Computed values

Crystal; Symmetry; Functional; Result
Cm2PoO2; I4/mmm, no. 139; r2SCAN; "closest curium–oxygen separation 2.33 Å; closest curium–polonium separation 3.54 Å"
V4P3; C2/m, no. 12; r2SCAN; minimum vanadium–phosphorus bond distance d_min 2.34 Å
YSm2Li3Te6; C2/m, no. 12; r²SCAN+rVV10; "minimum lithium–tellurium bond distance d_min 3.03 Å; minimum yttrium–tellurium bond distance d_min 3.08 Å; minimum samarium–tellurium bond distance d_min 3.12 Å"
Ag6PF12; R-3, no. 148; r2SCAN; "minimum phosphorus–fluorine bond distance d_min 1.62 Å; minimum silver–fluorine bond distance d_min 2.18 Å"
USi2; I41/amd; r2SCAN; "smallest silicon–silicon separation d_min 2.33 Å; minimum uranium–silicon bond distance d_min 3.03 Å"
CoFeSrGe2; I-4m2, no. 119; r2SCAN; "minimum cobalt–germanium bond distance d_min 2.40 Å; minimum iron–germanium bond distance d_min 2.40 Å; minimum strontium–germanium bond distance d_min 3.29 Å"
TlLiRbF5; C2/c, no. 15; r2SCAN; "minimum lithium–fluorine bond distance d_min 1.90 Å; minimum thallium–fluorine bond distance d_min 2.16 Å; minimum rubidium–fluorine bond distance d_min 2.69 Å"
MnTi2Ge2; P4/mbm, no. 127; r2SCAN; "smallest germanium–germanium separation d_min 2.49 Å; minimum manganese–germanium bond distance d_min 2.54 Å; minimum titanium–germanium bond distance d_min 2.57 Å"
PtHf4Ge; P4/mcc, no. 124; r2SCAN; "smallest germanium–germanium separation d_min 2.70 Å; smallest platinum–platinum separation d_min 2.70 Å; minimum hafnium–platinum bond distance d_min 2.82 Å"
Sn3AuRh4Sr2; P-4m2, no. 115; r2SCAN; "minimum rhodium–tin bond distance d_min 2.60 Å; minimum rhodium–gold bond distance d_min 2.68 Å; minimum strontium–rhodium bond distance d_min 3.39 Å"
AlInPb2S5; Cmc2_1, no. 36; r2SCAN; "minimum aluminum–sulfur bond distance d_min 2.21 Å; minimum indium–sulfur bond distance d_min 2.58 Å; minimum lead–sulfur bond distance d_min 2.79 Å"
AlCr2V2; C2/m, no. 12; r2SCAN; "minimum vanadium–chromium bond distance d_min 2.57 Å; smallest aluminum–aluminum separation d_min 2.60 Å"
Sc4GeC2Bi; P-6m2; r2SCAN; "minimum scandium–carbon bond distance d_min 2.26 Å; minimum scandium–germanium bond distance d_min 2.91 Å; minimum scandium–bismuth bond distance d_min 3.21 Å"
PdCu2Zn2; Immm; r2SCAN; "minimum copper–zinc bond distance d_min 2.44 Å; smallest palladium–palladium separation d_min 2.68 Å"
AgGaSn; Cm; r2SCAN; "minimum silver–gallium bond distance d_min 2.73 Å; smallest gallium–gallium separation d_min 2.75 Å; minimum silver–tin bond distance d_min 2.88 Å; minimum gallium–tin bond distance d_min 2.89 Å"
Ag3TlLi2Br6; C2/m, no. 12; r²SCAN+rVV10; "minimum lithium–bromine bond distance d_min 2.58 Å; minimum silver–bromine bond distance d_min 2.65 Å; minimum thallium–bromine bond distance d_min 3.16 Å"
Na11K; P6/mmm, no. 191; r2SCAN; "smallest sodium–sodium separation d_min 3.54 Å; smallest potassium–potassium separation d_min 3.75 Å"
SnCaLi2S4; I-42m, no. 121; r2SCAN; "minimum tin–sulfur bond distance d_min 2.39 Å; minimum lithium–sulfur bond distance d_min 2.43 Å; minimum calcium–sulfur bond distance d_min 2.91 Å"
RbNi2Te3; P-3m1; r²SCAN+rVV10; "minimum nickel–tellurium bond distance d_min 2.50 Å; minimum rubidium–nickel bond distance d_min 3.36 Å"
GeSe; Imm2, no. 44; r²SCAN+rVV10; minimum germanium–selenium bond distance d_min 2.53 Å
CuMnV4O12; C2; r²SCAN+U; "minimum vanadium–oxygen bond distance d_min 1.65 Å; minimum copper–oxygen bond distance d_min 1.97 Å; minimum manganese–oxygen bond distance d_min 2.03 Å"
Al6AuPdBa2; R-3m, no. 166; r2SCAN; "minimum palladium–aluminum bond distance d_min 2.47 Å; minimum gold–aluminum bond distance d_min 2.67 Å; minimum barium–aluminum bond distance d_min 3.55 Å"
Au2ScSb; P4/mmm, no. 123; r2SCAN; "smallest gold–gold separation d_min 2.93 Å; minimum scandium–antimony bond distance d_min 2.93 Å"
KMnBr2F; P4/mmm; r²SCAN+U+rVV10; "minimum manganese–fluorine bond distance d_min 2.02 Å; minimum manganese–bromine bond distance d_min 2.73 Å; minimum potassium–bromine bond distance d_min 3.40 Å"